r²SCAN gives 1/2[1-11](110) slip in cubic W (Im-3m, #229) (under 2% tensile biaxial strain in the plane) a slip vector length of 2.799 Å. r²SCAN predicts that [001](010) slip in orthorhombic TiSi (Pnma, #62) (between atomic planes 1.82 Å apart, axes b < c < a) has a slip vector length of 4.990 Å. r²SCAN gives slip by 1/3[-12-10] on (10-10) in GaN (P63mc) (between atomic planes 1.84 Å apart, with 2×10²⁰ free electrons per cm³) a slip vector length of 3.184 Å. r²SCAN predicts that slip by 1/6[11-2] on (111) in BAs (F-43m) (in the glide set, with 2×10²⁰ free electrons per cm³) has a slip vector length of 1.953 Å. r²SCAN predicts that [001](010) slip in tetragonal SnO2 (P4_2/mnm, #136) (between atomic planes 0.92 Å apart) has a slip vector length of 3.201 Å. r²SCAN predicts that 1/2[1-10](110) slip in cubic ZrN (Fm-3m, #225) (under 3% tensile strain along the plane's normal, counting the work against that constant stress) has a slip vector length of 3.243 Å. r²SCAN predicts that slip by 1/2[1-10] on (111) in ZnSe (F-43m) (in the shuffle set) has a slip vector length of 4.007 Å. r²SCAN gives 1/3[-12-10](10-10) slip in hexagonal Ge (P6_3/mmc, #194) (between atomic planes 1.15 Å apart, between its closer planes) a slip vector length of 3.997 Å.